{"formula": "TaAu2", "sg": "P6/mmm", "xc": "HSE", "computed band gap [eV]": 0.00}